First-principles data

* tetragonal Al₃LaSc₂ in P4/mmm: r2SCAN occupation n_5d per La atom 2.4, normalized first moment of the occupied La 5d projected density of states about EF -1.93 eV, occupation n_4f per La atom 0.2, normalized first moment of the occupied La 4f projected density of states about EF -1.02 eV, occupation n_3d per Sc atom 1.9, normalized first moment of the occupied Sc 3d projected density of states about EF -1.82 eV
* hexagonal AuCaSi in P6̄m2: r2SCAN EFG Vzz (Ca) -0.87 ×10²¹ V/m², EFG asymmetry parameter η at the Ca site 0.00, unsigned quadrupole coupling constant (QCC) of Ca 0.857 MHz, highest nuclear quadrupole resonance frequency of calcium 0.184 MHz, EFG Vzz (Si) 1.72 ×10²¹ V/m², EFG asymmetry parameter η at the Si site 0.00